Simulation summary

At the r²SCAN level, Ba$_{2}$FeSe in P2$_{1}$/m, #11 shows a density of states within about 0.4 eV of the Fermi level of 0.669 states/eV per atom, a spin polarisation near the Fermi level of -44.72 % and a largest spin moment on one atom of 2.928 μB.
According to DD-r2SCANH, Ba$_{2}$Sc$_{2}$O$_{5}$ in P4/mmm, #123 has a calculated widest gap near the Fermi level of 3.621 eV and a calculated gap between filled and empty levels of 3.621 eV.
According to optB88-vdW, a neutral missing Rh atom (VRh) in CdPtRh$_{2}$O$_{6}$ in Cmmm, #65 (30-atom simulation cell) has a density of states within about 0.4 eV of the Fermi level of 0.699 states/eV per atom.
At the OFR2 level, TiCr2Te6 in C2/m shows a density of states within about 0.4 eV of the Fermi level of 0.434 states/eV per atom, a spin polarisation near the Fermi level of 28.93 % and a largest spin moment on one atom of 2.946 μB.
According to HSE06, Se substituting for Te (4-fold site) in Pd3Te4 in C2/m (1 in 16) has a density of states within about 0.4 eV of the Fermi level of 0.420 states/eV per atom.
At the PBEsol+D3 level, CuMgO2 in P4/mmm shows a density of states within about 0.4 eV of the Fermi level of 0.343 states/eV per atom.
At the r²SCAN level, the (11-20) surface of Ga5N2P2Sb in R3m (7.3 Å film) shows an electron affinity of 4.32 eV.
According to PBEsol, LaCu$_{2}$InGe in P4/nmm, #129 (remark: without LO-TO splitting) has a top optical phonon of 238 cm⁻¹.
At the MACE-MPA-0 (machine-learned potential) level, HfZrGe in P-62m, #189 shows an elastic constant C44 of 85.06 GPa, a highest zone-centre vibration of the computed cell of 245.4 cm⁻¹, a Poisson's ratio (Hill average) of 0.294, a longitudinal speed of sound in a polycrystal of 4.767 km/s, a transverse speed of sound in a polycrystal of 2.575 km/s and an elastic Debye temperature of 317.4 K.
At the r²SCAN level, a neutral Sn-on-Pb antisite (SnPb) in PbSnTe$_{2}$ in Pmma, #51 (32-atom simulation cell) shows a mean outward shift of the defect site's first shell of neighbours of -0.045 Å and a largest shift of a host atom of 0.057 Å.
According to HSE06, CoCrAs$_{2}$ in Pmn2$_{1}$, #31 (remark: doubtful: it includes the strain energy of another functional's geometry) has an energy of formation of -0.23 eV per atom.
At the r²SCAN level, ordered Ba$_{0.5}$Sr$_{0.5}$MgIn$_{3}$ in C222, #21 shows a volume of 28.7 Å³ per atom.